Calculations on the etch step (*Ge)2(*GeH)Ge(OH) + HCl(g) → (*Ge)(*GeH)GeCl(OH) + *GeH (HCl breaking the Ge-Ge back bond) on Ge(100)-(2×1) surface with one OH and one H per dimer (all OH on the same side of the dimer row) (reacting Ge with initial Ge–O 1.80 Å and Ge–Ge 2.44, 2.45, 2.52 Å, 2.45 Å bond cleaved, 1.28 nm² supercell) with RPBE//r2SCAN+rVV10 (remark: r2SCAN+rVV10 missed its lab check on barriers; a higher saddle may lie on the way; a lower path may exist; a proton is already shared or passed in the adsorbed state; the saddle covers only a later part of the step) yield an activation barrier (from the adsorbed state) of 2.11 eV.
Calculations on an O atom (bonded to 1 In, 2 Ga and 1 Zn; to 1 In, 1 Ga and 1 Zn without the defect; 3.19 Å from the defect) at an O vacancy with one H 2.9 Å away (charge -1; as H on metal; the missing O was bonded to 2 Ga and 1 Zn; the metals nearest to the vacant site are In at 2.1 Å, In at 2.1 Å, Zn at 2.2 Å, Zn at 3.3 Å and Ga at 3.4 Å) in amorphous multicomponent oxide with In, Ga and Zn cations in a mole ratio of 2:1:2 with r2SCAN meta-GGA (remark: such values missed their lab check; a learned potential made the glass; it may ionize in a larger cell; metals trap two of the electrons, and in HSE06 such forms are almost never as stable as charge +1; includes a lasting rearrangement of the glass) yield a quadrupole coupling C_Q of ¹⁷O of 4.81 MHz and a field-gradient asymmetry η of 0.16.
Calculations on an ordered monolayer of the phosphonic acid C18H39O3P (R-PO(OH)2 → RPO3H* + ½ H2, R = octadecyl) on bare Rh(111) (3.22 molecules per nm², 1 per cell) with r2SCAN+rVV10 on rev-vdW-DF2 geometries (remark: not checked against measurements) yield a reaction energy per molecule (from the uncoated surface and the gas, negative if favourable) of -3.08 eV and a work function of the uncoated surface of 5.25 eV.
Calculations on a C atom (bonded to 3 H and C; one of 2 alike) of intact adsorbed Ru(EtCp)2 on fluorinated monoclinic HfO<sub>2</sub>(001) with 7.6 × 10¹⁴ bridging F atoms/cm² (adsorbed at an areal density of 0.95/nm²) with HSE06 ΔSCF on r2SCAN+rVV10 geometries (remark: its lab check passed, but had no case like this; one of several forms of this termination; the surface is metastable, as it has a lower form) yield a core-level C 1s binding energy (from the vacuum level of the adsorbate-free surface, calibrated to one measured line) of 289.93 eV.
With HISS + one-dimensional multiphonon theory with HSE06 coupling, we obtain for Ir<sub>Zr</sub> in monoclinic zirconium oxide (total spin moment of 2 μB in the +1 charge state and 1 μB in the 0 charge state) (remark: the spin is unsure; the host also self-traps holes; from an extrapolated curve; depends on where the coupling is taken; such values missed their lab check badly, and real capture can be far faster) a direct multiphonon capture cross-section at 300 K (hole capture at charge 0) of 3.8e-19 cm².
With rev-vdW-DF2, we obtain for SiMe3(NMe2) adsorbed on bare tetragonal W2N(001), of the β-Mo2N type (coverage 0.68 per nm², reacted: split into SiC4H12N (on W) and CH3 (on W), 1 Si-C bond opened) (remark: the same calculation in r2SCAN+rVV10 missed its lab check; the surface is metastable, as it has a lower form; other products may be lower) a reactive adsorption energy from the gas (negative if exothermic) of -2.09 eV.
With HSE06 ΔSCF on r2SCAN geometries, we obtain for an O atom (neighbours In at 2.11 Å (which has 5 O), In at 2.13 Å (5 O), In at 2.14 Å (5 O), Zn at 2.29 Å (3 O); 3.41 Å from the defect) at an O vacancy holding one H (charge -1; as H on metal; the missing O was bonded to 4 In; nearest metals In at 1.7 Å, In at 2.4 Å, In at 2.5 Å, In at 2.5 Å and Zn at 2.8 Å) in amorphous In-Zn oxide (In:Zn = 2:1) (remark: not checked against measurements; a learned potential made the glass; it may ionize in a larger cell; metals trap two of the electrons, and in HSE06 such forms are almost never as stable as charge +1; includes a lasting rearrangement of the glass; without the cell's charged background, about 0.2 eV higher per unit of positive charge) a core-level O 1s binding-energy shift (relative to its element's mean in the defect-free film) of 0.21 eV.
Calculations on the reaction O-H* + O-Cu(dmap)* → (O)2Cu* + Hdmap (later ligand exchange; following O-H* + Cu(dmap)2 → O-Cu(dmap)* + Hdmap; the grafted Cu is bonded to one O of the surface; dmap = 1-dimethylamino-2-propoxo) on amorphous SiO<sub>2</sub> with an areal OH density of 4.1 groups/nm² (1.45 nm² simulation cell) with transition-state theory on HSE06-D3(BJ)//r2SCAN+rVV10 (remark: r2SCAN+rVV10 missed its lab check on barriers; may be largely strain; one patch of a glass that a learned potential made; the products lie above the transition state) yield a log10 of the rate constant of crossing the barrier in s⁻¹ (from the start of the path, 100 °C) of 11.6, a log10 of the rate constant of crossing the barrier in s⁻¹ (from the start of the path, 200 °C) of 11.9, a log10 of the rate constant of crossing the barrier in s⁻¹ (from the start of the path, 300 °C) of 12.1 and a log10 of the rate constant of crossing the barrier in s⁻¹ (from the start of the path, 400 °C) of 12.2.
With rev-vdW-DF2, we obtain for an ordered monolayer of the carboxylic acid C12H25NO2 (R-COOH → RCOO* + ½ H2, R = 11-aminoundecyl) on bare Ir(111) (5.24 molecules per nm², 1 per cell) (remark: not checked against measurements; a thicker slab probably binds a little more strongly) a reaction energy per molecule (from the uncoated surface and the gas, negative if favourable) of -1.62 eV and a reaction energy per area (from the uncoated surface and the gas, negative if favourable) of -8.5 eV/nm².
Calculations on an ordered monolayer of the carboxylic acid C11H5F17O2 (R-COOH → RCOO* + H*, R = 1H,1H,2H,2H-perfluorodecyl, H* on a surface anion) on unmodified MgO (100) surface with optB88-vdW on rev-vdW-DF2 geometries (remark: not checked against measurements; a small difference, which magnifies errors) yield a reaction energy per added molecule (on going from 2.84 to 3.25 per nm², negative if favourable) of -2.8 eV and a reaction energy per added molecule (on going from 3.25 to 3.79 per nm², negative if favourable) of -2.8 eV.
With rev-vdW-DF2//r2SCAN+rVV10, we obtain for SiF4 adsorbed on bare wurtzite ZnO(10-10) (coverage 0.75 per nm², intact) (remark: not checked against measurements) an adsorption energy (negative if bound) of -1.50 eV.
Calculations on In diffusion along the coincidence interface of Cu(111) with N-terminated WC-type TaN(0001) (matched at 4:3 surface cells, rotated by 30°, TaN strained by -0.6% and -0.6%) with RPBE (remark: the same calculation in r2SCAN missed its lab check; an idealized interface) yield a migration barrier of the pair of substitutional In and a vacancy on Cu sites (along [-101]) of 0.60 eV and a migration barrier of the pair of substitutional In and a vacancy on Cu sites (along [1-21]) of 0.60 eV.
With DFT (PBEsol), we obtain for monoclinic (P21/c) Hf0.5Zr0.5O2 with Y on 9.38% of the cation sites and V on 9.38% of the cation sites (stress-free, one quasi-random Hf13Zr13Y3V3O64 cell) a mean static permittivity (at fixed strain) of 23.1, a lowest principal static permittivity (at fixed strain) of 18.3, a middle principal static permittivity (at fixed strain) of 24.4 and a highest principal static permittivity (at fixed strain) of 26.7.
With PBEsol on rescaled r2SCAN geometries, we obtain for O<sub>i</sub> in divanadium nitride (space group P-31m, trigonal) (lowest-energy site, O referenced to gas-phase O<sub>2</sub>) (remark: not checked against measurements) a solution energy (without zero-point energy) of -2.38 eV and a solution energy (with zero-point energy from r2SCAN) of -2.34 eV.
Calculations on the reaction Ge2H6(g) → GeH3* + GeH3* (dissociative adsorption; GeH3 goes to the Ge atom and GeH3 to the P atom) at the two atoms of one dimer (bare Ge and bare P) on otherwise H-saturated Ge(001)(2×1) (2.56 nm² simulation cell) with RPBE//r2SCAN+rVV10 (remark: not checked against measurements) yield an adsorption energy before reaction (negative if bound) of 0.25 eV and a reaction energy (from the separated reactants to the product) of 0.07 eV.
Calculations on Al<sub>i</sub> in β-gallia (net charge +3 e) with PBEsol (partly with r2SCAN force constants) + T-matrix (remark: not checked against measurements; the defect's scattering is probably a little low; a charged defect's resonance can depend on the cell's size) yield a lowest resonant phonon-scattering frequency (sharp or broad, from the scattering phase shifts) of 2.6 THz.
Calculations on Li migration by the interstitial mechanism in W (space group Pm-3n) with PBEsol on r2SCAN geometries (remark: not checked against measurements; activation energies built on it missed their lab check) yield a migration barrier (in all three dimensions) of 0.27 eV.
With r2SCAN ΔSCF, we obtain for Zn on Ga's site next to interstitial F in wurtzite GaN (space group P63mc) (charge 0, atom: N with 1 F at 1.53 Å and 3 Ga at 1.94 to 2.00 Å, 1.5 Å from the defect) (remark: such values missed their lab check) an initial-state part of the N 1s shift (relative to the perfect crystal) of 2.00 eV.
Calculations on a S substitutional on C adjacent to a vanadium substitutional on Si in 4H-carborundum (space group P6<sub>3</sub>mc, hexagonal) (4H polytype, charge 0, spin 3/2, on the quasi-cubic site of C and the quasi-cubic site of Si, about Cs symmetry, nucleus: C with 3 Si at 1.81 to 1.83 Å and 1 V at 2.04 Å, 2.04 Å from the atom with the most spin, mean of 2 alike) with HSE06 hybrid DFT yield an isotropic ¹³C hyperfine coupling a of -9.46 MHz, an axial ¹³C hyperfine coupling b (A∥ = a + 2b) of -0.76 MHz, a net spin on the atom (in its Voronoi cell) of 0.042 electrons, a net s spin on the atom (in its PAW sphere) of -0.004 electrons and a net p spin on the atom (in its PAW sphere) of -0.007 electrons.
With r2SCAN meta-GGA, we obtain for an O atom (bonded to 2 In and 1 Ga; 2.57 Å from the defect) at interstitial H (charge -1; as H on metal; nearest metals Zn at 1.7 Å, In at 2.0 Å, Ga at 3.0 Å, In at 3.3 Å and Zn at 3.4 Å) in amorphous In-Ga-Zn oxide (In:Ga:Zn = 3:2:1) (remark: not checked against measurements; a learned potential made the glass; usually not the lowest form at this charge; includes a lasting rearrangement of the glass; without the cell's charged background, about 0.2 eV higher per unit of positive charge; with the core hole its sign may differ) an initial-state O 1s binding-energy shift (relative to its element's mean in the defect-free film) of 0.11 eV and an initial-state O 1s binding-energy shift (relative to the same atom without the defect) of -0.35 eV.
Calculations on an O atom (neighbours In at 2.18 Å (which has 5 O), In at 2.26 Å (5 O), In at 2.31 Å (6 O), In at 2.35 Å (5 O); 2.15 Å from the defect) at an O vacancy (charge +2; the missing O was bonded to 2 In and 1 Zn; nearest metals Zn at 1.9 Å, In at 1.9 Å, In at 2.3 Å, In at 3.1 Å and In at 3.2 Å) in amorphous multicomponent oxide with In, Ga and Zn cations in a mole ratio of 4:1:1 with LAK ΔSCF on r2SCAN geometries (remark: not checked against measurements; a learned potential made the glass; without the cell's charged background, about 0.2 eV higher per unit of positive charge) yield a core-level O 1s binding-energy shift (relative to its element's mean in the defect-free film) of -0.16 eV.
With RPBE//rev-vdW-DF2, we obtain for the elementary step HI* → H* + I* on the (110) surface of NiAl terminated by both Al and Ni, pre-covered with 7.5 I per nm² (periodic surface cell of 0.94 square nanometres) (remark: not checked against measurements; the layer rearranges into a higher form than its reference, and a lower one may exist) a reaction energy (each species adsorbed separately) of 0.34 eV.
Calculations on V_Si near the SiO<sub>2</sub>/4H-SiC(11-20) interface (0.7 Å into the 4H-SiC from interface 1, at a site bonded to 3 C + 1 O, Fermi level at the VBM of 4H-SiC, against Si) with HSE06 hybrid DFT (remark: one site in one model; not converged with the cell's size; not checked against measurements) yield a formation energy (charge -4) of 19.03 eV.
Calculations on an O atom (bonded to 2 In and 2 Ga; to 1 In and 2 Ga without the defect; 2.94 Å from the defect) at an O vacancy holding one H (charge +1; as H on metal; the missing O was bonded to 1 In, 2 Ga and 1 Zn; nearest metals Ga at 1.8 Å, Zn at 2.2 Å, In at 2.4 Å, Ga at 3.1 Å and Zn at 3.5 Å) in amorphous multicomponent oxide with In, Ga and Zn cations in a mole ratio of 2:3:1 with LAK on r2SCAN geometries (remark: such values missed their lab check; a learned potential made the glass; includes a lasting rearrangement of the glass) yield a quadrupole coupling C_Q of ¹⁷O of 2.62 MHz.
With HSE06 ΔSCF, we obtain for a Si atom (bonded to 3 Si at 2.33 to 2.38 Å; 2.3 Å from the defect's centre; 2.6 Å into the Si from the interface) at interstitial H (charge -1; 1.0 Å into the Si from the interface) in a stack of Si<sub>3</sub>N<sub>4</sub> film on the Si(001) substrate (remark: atoms' shifts narrowly missed their lab check; one small model of the interface; the frozen core made Si's shifts 12% too large in test molecules) a core-level Si 2p binding-energy shift (relative to the same atom without the defect) of -0.90 eV.
Calculations on Rh(CH<sub>2</sub>CHCH<sub>2</sub>)(CH<sub>2</sub>CHCH)* → Rh(CH<sub>2</sub>CHCH<sub>2</sub>)* + CH<sub>2</sub>CHCH* on the Al/Rh-terminated RhAl(110) surface with 11.9 preadsorbed Al atoms/nm² (periodic surface cell of 1.01 square nanometres) with optB88-vdW//rev-vdW-DF2 (remark: this method puts whole depositions too far uphill) yield a reaction energy (each species adsorbed separately) of -1.28 eV.
Calculations on the reaction SiH3Cl* → SiH3* + Cl* on Si-terminated TaSi2(10-12) precovered with 9.2 Cl per nm² (1.53 nm² cell) with harmonic transition-state theory on optB88-vdW//rev-vdW-DF2 (remark: the same calculation in rev-vdW-DF2 missed its lab check on clean surfaces' barriers; the surface itself rearranges; the layer rearranges into a higher form than its reference, and a lower one may exist; an adsorbed state may be short-lived; the layer has a lower arrangement that the search missed; the barrier may be too high, as the path starts above the reactants' lowest state; counts from the reactant's rearranged layer; the top may be too high, as its layer is in a higher form than the reactant's; may include a further rebuilding of the surface; the layer is metastable) yield a log10 of the backward rate constant in s⁻¹ (300 °C, per site at unit coverages) of 0.8.
With harmonic transition-state theory on r2SCAN+rVV10//rev-vdW-DF2, we obtain for the decomposition of AlH(CH<sub>3</sub>)<sub>2</sub>* to Al(CH<sub>3</sub>)<sub>2</sub>* + H* over Al/Co-terminated CoAl(110) in the presence of preadsorbed atomic chlorine (6.6 atoms/nm²) (periodic surface cell of 0.91 square nanometres) (remark: the same calculation in rev-vdW-DF2 missed its lab check on clean surfaces' barriers; the slab's lower magnetic state isn't used) a log10 of the forward rate constant in s⁻¹ (200 °C) of 10.8, a log10 of the forward rate constant in s⁻¹ (300 °C) of 11.2, a log10 of the forward rate constant in s⁻¹ (400 °C) of 11.5, a log10 of the backward rate constant in s⁻¹ (300 °C, per site at unit coverages) of 8.0 and a log10 of the reaction probability per collision from the gas (300 °C, if the layer doesn't block it) of 0.0.
With HISS, we obtain for the H interstitial near the amorphous SiO<sub>2</sub>/monolayer MoS<sub>2</sub> interface (depth 0.4 Å in 1L-MoS<sub>2</sub> (from interface 1), 1 O neighbours at q = +1, 1 S neighbours at q = -1) (remark: one site in one model; includes a wider rearrangement of the stack; its depth differs with its charge; the same calculation in HSE06 missed its lab check) an effective correlation energy U (charge 0) of 0.27 eV.
With rev-vdW-DF2, we obtain for the elementary step *SiBr<sub>2</sub>I<sub>2</sub> → *SiBr<sub>2</sub>I + *I on tetragonal-phase MoSi<sub>2</sub>(110) with mixed Mo/Si termination (remark: not checked against measurements) a reaction energy (each species adsorbed separately) of -0.70 eV.
Calculations on Br:CdSe in the wurtzite (P6₃mc) structure at [Br] = 4.9×10²⁰ cm⁻³, i.e. 2.78% of the Se sites (non-SOC calculation, ordered array of charge-neutral dopants, undoped r2SCAN+rVV10 cell parameters) with LAK on r2SCAN geometries (remark: not checked against measurements) yield a shift of the valence band edge on doping (aligned at the host's cores) of -0.033 eV, a spectral weight kept by the valence band edge of 94 %, a share of the valence band edge on Br of 0.3 %, a shift of the conduction band edge on doping (aligned at the host's cores) of -0.051 eV, a spectral weight kept by the conduction band edge of 99 % and a share of the conduction band edge on Br of 0.8 %.
With ωB97M-V/C-PCM//B3LYP-D4, we obtain for Si–N bond cleavage in Si(NH<sub>2</sub>)<sub>3</sub>-NH<sub>2</sub> (silicon nitride cluster model) via acid hydrolysis with aqueous H<sub>3</sub>O⁺ (without additional explicit water molecules, etchant 1 mol L⁻¹, associative route) (remark: this method missed its lab check; with so few waters the barrier may be far off; ωB97M-V's Si-N barriers are far below those from measured etch rates) a Gibbs energy barrier at 25 °C (largest rise from the reactants or any minimum reached first) of 57.4 kJ/mol and a log10 of the Eyring rate per bond in s⁻¹ (25 °C, 1 mol/L of etchant) of 2.7.